Simulation summary

When tetragonal CaBe8N6 (I4/mmm) is calculated with DFT-r2SCAN, the magnetic moment per atom is 0.00 μB per atom.
We ran DFT-r2SCAN on monoclinic Zn2NiO4 (C2/m) and found that its magnetic moment per atom is 0.00 μB per atom.